Crystal	Space group	System	Method	Remark	Result	lab value
GaIn2N3	R3	neutral missing In atom (VIn) (site 1 of 2), pure-element reservoirs, 24-atom supercell	LDA	doubtful: it includes the strain energy of another functional's geometry	energy of formation 6.7 eV	-
Ba2GeBi2	C2/m	(010) surface plane, t_film = 9.2 Å	r²SCAN	-	mean distance to the closest neighbouring atom 2.988 angstrom; distance between the top and bottom atomic planes of the slab 7.155 angstrom; smallest interatomic separation 2.656 angstrom	-
Ga2TeSe	P-6m2	As substituting for Te, 1 in 8	rev-vdW-DF2	doubtful: the moment doesn't fit the electron count, so bands are partly filled on this k-mesh	total spin magnetic moment of the cell 0.541 μB; maximum local spin moment 0.037 μB	-
Pb7S3Se4	C2/m	neutral missing S atom (VS) (site 2 of 2), pure-element reservoirs, 28-atom supercell	r²SCAN	-	energy of formation 2.5 eV	-
Nb2Gd2PO7	P1	closely spaced impurity pair	GGA-PBEsol	-	total spin magnetic moment of the cell 28 μB; maximum local spin moment 6.882 μB; energy change ΔE on forming the pair from isolated defects -3.511 eV	-
Mo3W2Se10	Cm	-	HSE06+D3(BJ)	-	theoretical E_g^dir 1.932 eV; hole conductivity effective mass (directional harmonic mean) 0.809 m_e	Mo0.6W0.4Se2 (alloy, P63/mmc): smallest direct gap 1.55 eV (single crystal, 300 K, A exciton transition energy, exciton binding not added, piezoreflectance)
GeC	P2/m	-	HSE06+D3(BJ)	-	theoretical E_g^dir 1.126 eV	-
Al5W	P6_322	substitutional Zn on the W site (ZnW), sublattice concentration 1/8	r2SCAN+SOC	doubtful	substitutional energy 2.3 eV	-
Cu6NiCo	R3m	(11-20) surface plane, t_film = 5.0 Å	EAM (force field)	-	surface energy 1.8 J/m2	-
Cu2SiS3	Fdd2	(010) surface, 16.5 Å film	HSE12s	-	theoretical bandgap energy 2.1 eV	bulk Cu2SiS3 (phase not stated): band gap 2.56 eV
Sn3Ru4Sc	I4/mmm	substitutional Al on the Sn site (AlSn) (site 2 of 2), sublattice concentration 1/12	HSE	-	substitutional energy -1.0 eV	-
SrHOBr	C2/m	(010) surface, 4.2 Å film	HSE	-	surface energy 0.3 J/m2	-